Computed values

CdGe₂SiP₄ (space group Fmm2, No. 42); r2SCAN meta-GGA; calculated density 4.157 g/cm3; mean NN distance 2.333 angstrom; unit cell dimension a 7.681 angstrom; length of lattice vector b 9.084 angstrom; c-axis length 9.382 angstrom; avg. NN distance at the Cd site (4 neighbors) 2.622 angstrom
HfPdGa₂ (space group P4/mmm, No. 123); DFT (PBEsol); volume 16.1 Å³ per atom
TaTi₃Si₂Ge₂ (space group Pm, No. 6); DFT (PBEsol); ΘD (elastic) 450.0 K
NiWF₆ (space group R-3, No. 148); r²SCAN+rVV10; formation enthalpy -2.49 eV atom⁻¹
SrLa₂Al₂ (space group Cmmm, No. 65); vdW-DF-C09; D(E) averaged from about 0.2 eV below to about 0.2 eV above EF 1.217 states/eV per atom
AgAcPH (space group P4/nmm, No. 129); HSE06 hybrid DFT; volume 18.9 Å³ per atom
In₂Ga₂Al₃As₇ (space group R3m, No. 160); PET-OMat-S (machine-learned potential) (remark: without LO-TO splitting); highest phonon wavenumber at q = 0 (without LO–TO splitting) 361 cm-1
TiRu₂IrAl₂ (space group Cmmm, No. 65); r2SCAN meta-GGA; electron-phonon coupling constant λ 0.158; mean free path of electrons at 300 K 22.33 nm
MgAg₂Al₂ (space group C2/m, No. 12); DFT-LDA; volume 16.6 Å³ per atom
Cu₂ZnHfSe₄ (space group I-4, No. 82); PBE0-1/3; volume 23.3 Å³ per atom
PbZn₂HgSe₂Te₂ (space group Cm, No. 8); DFT (PBEsol); formation enthalpy -0.32 eV atom⁻¹
TaGaSCl4 (space group C2); r2SCAN meta-GGA (remark: doubtful: it includes the strain energy of another functional's geometry); formation enthalpy -1.21 eV atom⁻¹
Ba2C2Te (space group C2/m); r2SCAN meta-GGA; calculated density 4.504 g/cm3; mean NN distance 2.381 angstrom; unit cell dimension a 8.850 angstrom; length of lattice vector b 4.659 angstrom; c-axis length 8.220 angstrom; conventional unit-cell parameter β 112.0 deg
Au₄AgSn₃ (space group Pmm2, No. 25), +2% uniaxial strain along [001]; r2SCAN meta-GGA; lowest q = 0 optical phonon frequency ν_opt (minus sign if imaginary) 27.47 cm-1
YCo (space group P2₁/m, No. 11); PBEsol+DMFT; maximum dynamically screened moment of a d shell in the paramagnetic state 0.257 Bohr magnetons; maximum instantaneous local moment of a d shell 1.461 Bohr magnetons; quasiparticle mass renormalization 1.413
BeZn₂Te₃ (space group P3m1, No. 156), at 1 GPa; r2SCAN meta-GGA; calculated Eg (direct) 2.365 eV